Computed values

ion-pair production in the gas phase (e + Rh(CO)(NO) → CO⁺ + Rh(NO)⁻ + e) was studied in B2GP-PLYP-D3(BJ)//ωB97X-D3(BJ) (remark: not checked against measurements; spin-contaminated), where its 0 K thermochemical limit for the reaction equals 15.44 eV. the polar dissociation of an isolated AlOF molecule to AlF⁺ and O⁻ by electron impact was studied in ωB97M-V//ωB97X-D3(BJ) (remark: not checked against measurements), where its 0 K thermochemical limit for the reaction equals 12.26 eV. Within CCSD(T)//ωB97X-D3(BJ), the gas-phase ion-pair formation e⁻ + SnH2(py) → SnH(py)⁺ + H⁻ + e⁻ (py: pyridine) (remark: not checked against measurements) is found to have a 0 K thermochemical limit for the reaction of 7.67 eV. Within PBE0-D3(BJ)//ωB97X-D3(BJ), the gas-phase dissociative ionization e⁻ + SnMe3(NH2) → SnMe2(NH2)⁺ + CH3 + 2 e⁻ (remark: not checked against measurements) is found to have a 0 K thermochemical limit for the reaction of 8.94 eV. the gas-phase ion-pair formation e⁻ + SiF3(OEt) → SiF3⁻ + OEt⁺ (rearranged) + e⁻ was studied in r2SCAN-D4//ωB97X-D3(BJ) (remark: not checked against measurements), where its 0 K thermochemical limit for the reaction equals 9.32 eV. Within CCSD(T)//ωB97X-D3(BJ), the gas-phase dissociative ionization e⁻ + CF3CH=CHF → CF3CCHF⁺ (rearranged) + H + 2 e⁻ (parent molecule: (E)-1,3,3,3-tetrafluoropropene) is found to have a 0 K thermochemical limit for the reaction of 12.88 eV. the gas-phase dissociative electron attachment e⁻ + CNMe → NMe + C⁻ (parent molecule: methyl isocyanide) was studied in PBE0-D3(BJ)//ωB97X-D3(BJ) (remark: not checked against measurements), where its 0 K thermochemical limit for the reaction equals 7.23 eV. Within r2SCAN-D4//ωB97X-D3(BJ), the gas-phase ion-pair formation e⁻ + SnH(CF3) → Sn(CF3)⁺ + H⁻ + e⁻ (remark: not checked against measurements) is found to have a 0 K thermochemical limit for the reaction of 9.66 eV. the gas-phase electron-impact dissociative ionization NiS + e⁻ → S⁺ + Ni + 2e⁻ was studied in CCSD(T)//ωB97X-D3(BJ) (remark: not checked against measurements; some of this molecule's thresholds have a large triples correction), where its 0 K thermochemical limit for the reaction equals 13.72 eV. Within ωB97M-V//ωB97X-D3(BJ), the gas-phase dissociative electron attachment e⁻ + SiCpMe3 → SiCpMe2⁻ + CH3 (remark: not checked against measurements) is found to have a 0 K thermochemical limit for the reaction of 2.69 eV. the gas-phase dissociative ionization e⁻ + NH2I → NHI⁺ + H + 2 e⁻ was studied in CCSD(T)//ωB97X-D3(BJ) (remark: not checked against measurements; a ground state's spin is unsure), where its 0 K thermochemical limit for the reaction equals 13.57 eV. the ionizing electron–Ga(NH2)2 collision producing Ga(NH2) + NH2⁺ + 2e in the gas phase was studied in PBE0-D3(BJ)//ωB97X-D3(BJ) (remark: not checked against measurements), where its 0 K thermochemical limit for the reaction equals 12.73 eV. the gas-phase dissociative electron attachment e⁻ + BH2Ph → BHPh⁻ + H was studied in B2GP-PLYP-D3(BJ)//ωB97X-D3(BJ) (remark: not checked against measurements), where its 0 K thermochemical limit for the reaction equals 3.95 eV. Within ωB97M-V//ωB97X-D3(BJ), the gas-phase dissociative ionization e⁻ + CuCl(PH3) → CuCl⁺ + PH3 + 2 e⁻ (remark: not checked against measurements) is found to have a 0 K thermochemical limit for the reaction of 11.68 eV. Within B2GP-PLYP-D3(BJ)//ωB97X-D3(BJ), O⁻ production by DEA to gas-phase TeOF2 with TeF2 as the neutral fragment (remark: not checked against measurements) is found to have a 0 K thermochemical limit for the reaction of 2.97 eV. the gas-phase dissociative ionization e⁻ + TiCpCl → TiCl⁺ + Cp + 2 e⁻ was studied in CCSD(T)//ωB97X-D3(BJ) (remark: not checked against measurements), where its 0 K thermochemical limit for the reaction equals 11.89 eV. Within B2GP-PLYP-D3(BJ)//ωB97X-D3(BJ), dissociative electron capture by gaseous IrH(CO)2 to give Ir(CO)2⁻ and atomic hydrogen (remark: not checked against measurements) is found to have a 0 K thermochemical limit for the reaction of 0.39 eV. the gas-phase dissociative electron attachment e⁻ + InMe3(NMe3) → InMe3⁻ + NMe3 was studied in PBE0-D3(BJ)//ωB97X-D3(BJ) (remark: not checked against measurements), where its 0 K thermochemical limit for the reaction equals 0.53 eV. Within r2SCAN-D4//ωB97X-D3(BJ), the gas-phase electron-impact dissociative ionization RuH(CO)4 + e⁻ → H⁺ + Ru(CO)4 + 2e⁻ (remark: not checked against measurements) is found to have a 0 K thermochemical limit for the reaction of 15.96 eV. the gas-phase electron-impact dissociative ionization CF3CH2OCF2CHF2 + e⁻ → H⁺ + CHF2CF2OCHCF3 + 2e⁻ (parent molecule: 1,1,2,2-tetrafluoroethyl 2,2,2-trifluoroethyl ether) was studied in ωB97M-V//ωB97X-D3(BJ), where its 0 K thermochemical limit for the reaction equals 17.69 eV. Within PBE0-D3(BJ)//ωB97X-D3(BJ), the gas-phase dissociative electron attachment e⁻ + SiMe3I → SiMe2I + CH3⁻ (remark: not checked against measurements) is found to have a 0 K thermochemical limit for the reaction of 3.80 eV. Within CCSD(T)//ωB97X-D3(BJ), the gas-phase dissociative electron attachment e⁻ + GeH2(iBu) → GeH2⁻ + iBu (remark: not checked against measurements) is found to have a 0 K thermochemical limit for the reaction of 1.02 eV. the gas-phase dissociative ionization e⁻ + HCOOH → HOCH + O⁺ + 2 e⁻ (parent molecule: formic acid) was studied in B2GP-PLYP-D3(BJ)//ωB97X-D3(BJ) (remark: this method's mean absolute error is over its lab check's limit), where its 0 K thermochemical limit for the reaction equals 21.19 eV. Br⁻ production by DEA to gas-phase PClBr2 with PClBr as the neutral fragment was studied in B2GP-PLYP-D3(BJ)//ωB97X-D3(BJ) (remark: not checked against measurements), where its 0 K thermochemical limit for the reaction equals -0.69 eV. Within PBE0-D3(BJ)//ωB97X-D3(BJ), the gas-phase electron-impact dissociative ionization AlCl(NiPr2) + e⁻ → NiPr2⁺ (rearranged) + AlCl + 2e⁻ (remark: not checked against measurements) is found to have a 0 K thermochemical limit for the reaction of 7.03 eV. Within B2GP-PLYP-D3(BJ)//ωB97X-D3(BJ), the gas-phase ion-pair formation e⁻ + HfCp2(NH2)2 → HfCp2(NH2)⁺ + NH2⁻ + e⁻ (remark: not checked against measurements) is found to have a 0 K thermochemical limit for the reaction of 8.37 eV. Within CCSD(T)//ωB97X-D3(BJ), electron-attachment-induced dissociation of gaseous SiH2(thf) into H and a loose complex of fragments with overall formula SiH(thf)⁻ (thf: tetrahydrofuran) (remark: not checked against measurements) is found to have a 0 K thermochemical limit for the reaction of 2.63 eV. the gas-phase dissociative ionization e⁻ + HfCl(NMe2)3 → Hf(NMe2)3 + Cl⁺ + 2 e⁻ was studied in r2SCAN-D4//ωB97X-D3(BJ) (remark: not checked against measurements), where its 0 K thermochemical limit for the reaction equals 18.67 eV. Within B2GP-PLYP-D3(BJ)//ωB97X-D3(BJ), the gas-phase electron-impact dissociative ionization SOBr + e⁻ → O⁺ + SBr + 2e⁻ (remark: not checked against measurements) is found to have a 0 K thermochemical limit for the reaction of 18.23 eV. the gas-phase dissociative electron attachment e⁻ + SH(NMe2) → SH⁻ + NMe2 was studied in B2GP-PLYP-D3(BJ)//ωB97X-D3(BJ) (remark: not checked against measurements), where its 0 K thermochemical limit for the reaction equals 0.27 eV. the gas-phase ion-pair formation e⁻ + MeCHO → HCO⁺ + CH3⁻ + e⁻ (parent molecule: acetaldehyde) was studied in PBE0-D3(BJ)//ωB97X-D3(BJ) (remark: not checked against measurements), where its 0 K thermochemical limit for the reaction equals 12.03 eV. the gas-phase dissociative ionization e⁻ + SiMe3(OH) → SiMe2(OH) + CH3⁺ + 2 e⁻ was studied in B2GP-PLYP-D3(BJ)//ωB97X-D3(BJ) (remark: not checked against measurements), where its 0 K thermochemical limit for the reaction equals 13.65 eV.